First-principles data

1. Si–O bond-breaking step in the wet etching of SiO2 (modeled by the SiF3-OSi(OH)3 cluster) by aqueous HF with HCl, 3 extra explicit H2O, [preassociated etchant] = 1 M, associative mechanism: PBE0-D3(BJ)/SMD//B3LYP-D4 (remark: this method missed its lab check) Gibbs energy of the fourth transition state relative to the separated reactants (Si-O breaks, 25 °C) 30.0 kJ/mol, Gibbs energy of the product complex relative to the separated reactants (25 °C) 23.9 kJ/mol
2. cleavage of the Si-N bond in Si(NH2)(OH)2-NHSiH3 (a Si3N4 model cluster) by aqueous F⁻, 3 additional explicit H₂O, etchant at 1 mol L⁻¹, associative reaction path: ωB97M-V/SMD//B3LYP-D4 (remark: this method missed its lab check; in ωB97M-V/SMD it lies below a neighboring minimum, so is no barrier from that side) Gibbs energy of the fourth transition state relative to the separated reactants (Si-N breaks, 25 °C) 43.2 kJ/mol
3. the aqueous oxidation of the In-As bond of In(OH)2(H2O)-AsH2 (a cluster model of InAs) by H2O2 with H3O⁺, 3 further explicit waters, etchant at 1 mol/L, its parts already together, multistep oxidation: PBE0-D3(BJ)/SMD//B3LYP-D4 (remark: this method missed its lab check; the vibrations don't confirm a saddle; includes the metal's uptake of water; the metal may hold too few waters) Gibbs energy of the fourth transition state relative to the separated reactants (In-As breaks, 25 °C) -292.4 kJ/mol
4. H3O⁺-mediated hydrolysis of the Si–O bond of the SiO_xN_y model cluster Si(NH2)2(OH)-OSiH3 in water, 3 additional explicit H₂O, etchant at 1 mol L⁻¹, associative reaction path: ωB97M-V/C-PCM//B3LYP-D4 (remark: this method missed its lab check) Gibbs energy of the fourth transition state relative to the separated reactants (Si-O forms, 25 °C) -33.1 kJ/mol, Gibbs energy of the fourth intermediate relative to the separated reactants (adduct, 25 °C) -43.8 kJ/mol, Gibbs energy of the fifth transition state relative to the separated reactants (3 H transfers, 25 °C) -6.7 kJ/mol, Gibbs energy of the fifth intermediate relative to the separated reactants (adduct, 25 °C) -25.3 kJ/mol, Gibbs energy of the sixth transition state relative to the separated reactants (Si-O breaks, 25 °C) -18.4 kJ/mol, Gibbs energy of the product complex relative to the separated reactants (25 °C) -60.3 kJ/mol
5. Si-Si bond cleavage in Si(SiH3)F2-SiH3 (a cluster model of silicon) by HF2⁻ in aqueous solution, 3 additional explicit H₂O, etchant at 1 mol L⁻¹, associative reaction path: r²SCAN-D4/SMD//B3LYP-D4 (remark: this method missed its lab check; in ωB97M-V/SMD it lies below a neighboring minimum, so is no barrier from that side) Gibbs energy of the fourth transition state relative to the separated reactants (2 H transfers, 25 °C) 10.7 kJ/mol
6. aqueous cleavage of the Ti-N bond of Ti(OOH)(OH)2-NHTi(OH)3 (a cluster model of titanium nitride in peroxide) by HO2⁻ (keeping its O-O bond), 3 additional explicit waters, etchant concentration 1 mol/L, via initial coordination of the entering group to the metal: PBE0-D3(BJ)/SMD//B3LYP-D4 (remark: this method missed its lab check; includes the metal's uptake of water; the metal may hold too few waters; forms with a further bridge, which can be much lower, were left out) Gibbs energy of the fourth transition state relative to the separated reactants (Ti-N breaks, 25 °C) -34.6 kJ/mol, Gibbs energy of the product complex relative to the separated reactants (25 °C) -118.2 kJ/mol
7. cleavage of the Si-N bond in Si(NH2)2F-NHSiH3 (a Si3N4 model cluster) by aqueous F⁻, 4 additional explicit H₂O, etchant at 1 mol L⁻¹, associative reaction path: PBE0-D3(BJ)/SMD//B3LYP-D4 (remark: this method missed its lab check; in ωB97M-V/SMD it lies below a neighboring minimum, so is no barrier from that side) Gibbs energy of the fourth transition state relative to the separated reactants (H transfer, 25 °C) 38.5 kJ/mol
8. H3O⁺-mediated hydrolysis of the Si–O bond of the SiO_xN_y model cluster Si(NH2)(OH)2-OSiH3 in water, 3 additional explicit H₂O, etchant at 1 mol L⁻¹, associative reaction path: ωB97M-V/SMD//B3LYP-D4 (remark: this method missed its lab check) Gibbs energy of the fourth transition state relative to the separated reactants (Si-O breaks, 25 °C) 22.6 kJ/mol, Gibbs energy of the product complex relative to the separated reactants (25 °C) 11.9 kJ/mol
9. the aqueous cleavage of the Si-O bond of Si(NH2)2(OH)-OSiH3 (a cluster model of silicon oxynitride) by H3PO4, 3 further explicit waters, etchant at 1 mol/L, associative path: r²SCAN-D4/SMD//B3LYP-D4 (remark: this method missed its lab check; in ωB97M-V/SMD it lies below a neighboring minimum, so is no barrier from that side) Gibbs energy of the fourth transition state relative to the separated reactants (2 H transfers, 25 °C) -18.0 kJ/mol
10. Si–O bond cleavage in Si(OH)F2-OSiH3 (a cluster model of SiO2) by aqueous F⁻ in the presence of NH4⁺, 3 extra explicit H2O, [preassociated etchant] = 1 M, associative mechanism: PBE0-D3(BJ)/SMD//B3LYP-D4 (remark: this method missed its lab check; the vibrations don't confirm a saddle) Gibbs energy of the fourth transition state relative to the separated reactants (Si-O breaks, 25 °C) 42.8 kJ/mol
11. aqueous Si-N scission of Si(NH2)3-NHSiH3 (SiN cluster model) by 2 HF, 3 extra explicit H2O, [preassociated etchant] = 1 M, associative mechanism: LC-ωPBE-D3(BJ)/SMD//B3LYP-D4 (remark: this method missed its lab check; in ωB97M-V/SMD it lies below a neighboring minimum, so is no barrier from that side) Gibbs energy of the fourth transition state relative to the separated reactants (H transfer, 25 °C) -66.3 kJ/mol
12. the aqueous cleavage of the Si-N bond of Si(NH2)2F-NHSiH3 (a cluster model of silicon nitride) by NH3, 3 further explicit waters, etchant at 1 mol/L, associative path: DLPNO-CCSD(T)/CBS//B3LYP-D4 plus ωB97M-V/SMD solvation (remark: this method missed its lab check; in ωB97M-V/SMD it lies below a neighboring minimum, so is no barrier from that side) Gibbs energy of the fourth transition state relative to the separated reactants (H transfer, 25 °C) 74.7 kJ/mol
13. the aqueous cleavage of the Si-N bond of Si(NH2)2F-NHSiH3 (a cluster model of silicon nitride) by acid hydrolysis with H3O⁺, 6 further explicit waters, etchant at 1 mol/L, associative path: LC-ωPBE-D3(BJ)/SMD//B3LYP-D4 (remark: this method missed its lab check) Gibbs energy of the fourth transition state relative to the separated reactants (Si-O forms, 25 °C) -42.1 kJ/mol, Gibbs energy of the fourth intermediate relative to the separated reactants (adduct, 25 °C) -67.7 kJ/mol, Gibbs energy of the fifth intermediate relative to the separated reactants (adduct, 25 °C) -45.7 kJ/mol, Gibbs energy of the sixth transition state relative to the separated reactants (2 H transfers, 25 °C) -41.4 kJ/mol, Gibbs energy of the sixth intermediate relative to the separated reactants (adduct, 25 °C) -98.1 kJ/mol, Gibbs energy of the seventh transition state relative to the separated reactants (Si-N breaks, 25 °C) -72.7 kJ/mol
14. the aqueous cleavage of the Si-O bond of SiF3-OSi(OH)F2 (a cluster model of SiO2) by HF, 3 further explicit waters, etchant at 1 mol/L, associative path: ωB97M-V/SMD//B3LYP-D4 (remark: this method missed its lab check) Gibbs energy of the fourth transition state relative to the separated reactants (Si-O breaks and H transfer, 25 °C) 5.8 kJ/mol, Gibbs energy of the product complex relative to the separated reactants (25 °C) 4.5 kJ/mol
15. aqueous-phase Si–N bond cleavage by H2O in the silicon nitride model cluster SiF3-NHSiH3, +3 explicit H2O, pure H2O, associative: ωB97M-V/SMD//B3LYP-D4 (remark: this method missed its lab check; no saddle was found, so a constrained structure stands in for it) Gibbs energy of the fourth transition state relative to the separated reactants (Si-N breaks, 25 °C) -4.7 kJ/mol
16. Si–O bond cleavage in Si(OH)F2-OSiH3 (a cluster model of SiO2) by HF2⁻ in aqueous solution, 6 additional explicit H₂O, etchant at 1 mol L⁻¹, associative reaction path: LC-ωPBE-D3(BJ)/SMD//B3LYP-D4 (remark: this method missed its lab check) Gibbs energy of the fourth transition state relative to the separated reactants (Si-O breaks, 25 °C) 15.3 kJ/mol, Gibbs energy of the product complex relative to the separated reactants (25 °C) -9.5 kJ/mol
17. cleavage of the Si-N bond in Si(NH2)F2-NH2 (a Si3N4 model cluster) by aqueous F⁻, 3 additional explicit H₂O, etchant at 1 mol L⁻¹, associative reaction path: DLPNO-CCSD(T)/CBS//B3LYP-D4 plus ωB97M-V/SMD solvation (remark: this method missed its lab check) Gibbs energy of the fourth transition state relative to the separated reactants (Si-F forms, 25 °C) 33.8 kJ/mol, Gibbs energy of the fourth intermediate relative to the separated reactants (adduct, 25 °C) -8.9 kJ/mol, Gibbs energy of the fifth transition state relative to the separated reactants (H transfer, 25 °C) -3.8 kJ/mol, Gibbs energy of the fifth intermediate relative to the separated reactants (adduct, 25 °C) -12.4 kJ/mol, Gibbs energy of the sixth transition state relative to the separated reactants (H transfer, 25 °C) 5.9 kJ/mol, Gibbs energy of the sixth intermediate relative to the separated reactants (adduct, 25 °C) 3.5 kJ/mol
18. aqueous Si–O scission in a Si(OSiH3)2(OH)-OSiH3 cluster used to model SiO2 (H2O as the attacking species, F⁻ as the assisting anion), 3 additional explicit H₂O, etchant at 1 mol L⁻¹, associative reaction path: r²SCAN-D4/SMD//B3LYP-D4 (remark: this method missed its lab check) Gibbs energy of the fourth transition state relative to the separated reactants (Si-O breaks, 25 °C) 60.4 kJ/mol, Gibbs energy of the product complex relative to the separated reactants (25 °C) 9.2 kJ/mol
19. Si-O bond-breaking step in wet etching of SiO2 (modeled by the SiF3-OSi(OH)2F cluster) by liquid water, +3 explicit H2O, pure H2O, associative: LC-ωPBE-D3(BJ)/SMD//B3LYP-D4 (remark: this method missed its lab check) Gibbs energy of the fourth transition state relative to the separated reactants (Si-O breaks, 25 °C) 23.1 kJ/mol, Gibbs energy of the product complex relative to the separated reactants (25 °C) 9.5 kJ/mol
20. wet-etch step in which aqueous HF and H3O⁺ together break the Ge-O bond of the SiGe oxide model GeF3-OSiH3, 3 extra explicit H2O, [preassociated etchant] = 1 M, associative mechanism: PBE0-D3(BJ)/SMD//B3LYP-D4 (remark: this method missed its lab check; the vibrations don't confirm a saddle) Gibbs energy of the fourth transition state relative to the separated reactants (Ge-O breaks, 25 °C) 18.3 kJ/mol
21. Si–Sn bond cleavage in SiF3-SnH3 (a cluster model of SiGeSn) by HF2⁻ in aqueous solution, 3 additional explicit H₂O, etchant at 1 mol L⁻¹, associative reaction path: ωB97M-V/SMD//B3LYP-D4 (remark: this method missed its lab check) Gibbs energy of the fourth transition state relative to the separated reactants (H transfer, 25 °C) -23.9 kJ/mol, Gibbs energy of the product complex relative to the separated reactants (25 °C) -136.7 kJ/mol
22. the aqueous cleavage of the Si-O bond of Si(OSiH3)2F-OSiH3 (a cluster model of SiO2) by NH3, 3 further explicit waters, etchant at 1 mol/L, associative path: LC-ωPBE-D3(BJ)/SMD//B3LYP-D4 (remark: this method missed its lab check; the vibrations don't confirm a saddle) Gibbs energy of the fourth transition state relative to the separated reactants (Si-O breaks, 25 °C) 70.6 kJ/mol
23. H2SO4-facilitated splitting of the Si–N linkage of Si(NH2)3-NH2 (a molecular model of silicon nitride) by water in aqueous media, 3 extra explicit H2O, [preassociated etchant] = 1 M, associative mechanism: r²SCAN-D4/SMD//B3LYP-D4 (remark: this method missed its lab check) Gibbs energy of the fourth transition state relative to the separated reactants (Si-N breaks, 25 °C) -82.3 kJ/mol, Gibbs energy of the product complex relative to the separated reactants (25 °C) -186.8 kJ/mol
24. aqueous-phase scission of the silicon–oxygen bond in SiF3-OSiH3 (a molecular model for SiO2) by the F⁻ ion, 3 additional explicit H₂O, etchant at 1 mol L⁻¹, associative reaction path: ωB97M-V/C-PCM//B3LYP-D4 (remark: this method missed its lab check) Gibbs energy of the fourth transition state relative to the separated reactants (Si-O breaks, 25 °C) -10.5 kJ/mol, Gibbs energy of the product complex relative to the separated reactants (25 °C) -31.5 kJ/mol
25. the aqueous cleavage of the Si-N bond of Si(NH2)3-N(CH3)SiH3 (a cluster model of SiCN) by HF, 3 further explicit waters, etchant at 1 mol/L, associative path: LC-ωPBE-D3(BJ)/SMD//B3LYP-D4 (remark: this method missed its lab check) Gibbs energy of the fourth transition state relative to the separated reactants (Si-N breaks, 25 °C) -5.3 kJ/mol, Gibbs energy of the product complex relative to the separated reactants (25 °C) -85.0 kJ/mol
26. the aqueous cleavage of the Si-N bond of Si(NH2)(OH)2-NH2 (a cluster model of silicon nitride) by F⁻, 3 further explicit waters, etchant at 1 mol/L, associative path: ωB97M-V/SMD//B3LYP-D4 (remark: this method missed its lab check) Gibbs energy of the fourth transition state relative to the separated reactants (Si-N breaks, 25 °C) 28.4 kJ/mol, Gibbs energy of the product complex relative to the separated reactants (25 °C) -13.3 kJ/mol
27. the aqueous cleavage of the Si-O bond of Si(OH)3-OGa(OH)2(H2O) (a cluster model of a silicate of Ga) by HF with H3O⁺, 3 further explicit waters, etchant at 1 mol/L, its parts already together, associative path: ωB97M-V/SMD//B3LYP-D4 (remark: this method missed its lab check; in ωB97M-V/SMD it lies below a neighboring minimum, so is no barrier from that side; includes the metal's uptake of water; the metal may hold too few waters; forms with a further bridge, which can be much lower, were left out) Gibbs energy of the fourth transition state relative to the separated reactants (H transfer, 25 °C) -1.9 kJ/mol
28. breaking of the Si-N bond of the SiN_x model cluster Si(NH2)2(OH)-N(SiH3)2 by the HF/H3O⁺ pair in water, 3 extra explicit H2O, [preassociated etchant] = 1 M, associative mechanism: r²SCAN-D4/SMD//B3LYP-D4 (remark: this method missed its lab check; in ωB97M-V/SMD it lies below a neighboring minimum, so is no barrier from that side) Gibbs energy of the fourth transition state relative to the separated reactants (H transfer, 25 °C) -93.4 kJ/mol
29. aqueous cleavage of the Si-Ge bond of Si(OSiH3)3-GeH3 (a cluster model of SiGe under its native oxide) by F⁻, 3 additional explicit H₂O, etchant at 1 mol L⁻¹, associative reaction path: ωB97M-V/C-PCM//B3LYP-D4 (remark: this method missed its lab check) Gibbs energy of the fourth transition state relative to the separated reactants (H transfer, 25 °C) 27.1 kJ/mol, Gibbs energy of the product complex relative to the separated reactants (25 °C) -78.1 kJ/mol
30. aqueous-phase Si–N bond cleavage by H2O in the silicon nitride model cluster Si(OH)2F-NHSiH3, +3 explicit H2O, pure H2O, associative: ωB97M-V/C-PCM//B3LYP-D4 (remark: this method missed its lab check) Gibbs energy of the fourth transition state relative to the separated reactants (Si-N breaks, 25 °C) 12.4 kJ/mol, Gibbs energy of the product complex relative to the separated reactants (25 °C) -13.0 kJ/mol
31. the aqueous cleavage of the Nb-O bond of NbO(OH)2-ONbO(OH)2 (a cluster model of Nb2O5) by HF2⁻, 3 further explicit waters, etchant at 1 mol/L, a path on which the metal first binds the new group: r²SCAN-D4/SMD//B3LYP-D4 (remark: this method missed its lab check; includes the metal's uptake of water; the metal may hold too few waters; forms with a further bridge, which can be much lower, were left out) Gibbs energy of the fourth transition state relative to the separated reactants (Nb-O breaks, 25 °C) -50.9 kJ/mol, Gibbs energy of the product complex relative to the separated reactants (25 °C) -52.3 kJ/mol
32. Si-O bond-breaking step in wet etching of SiO2 (modeled by the Si(OSiH3)2F-OSiH3 cluster) by liquid water, +3 explicit H2O, pure H2O, associative: ωB97M-V/C-PCM//B3LYP-D4 (remark: this method missed its lab check) Gibbs energy of the fourth transition state relative to the separated reactants (Si-O breaks, 25 °C) 55.4 kJ/mol, Gibbs energy of the product complex relative to the separated reactants (25 °C) 34.6 kJ/mol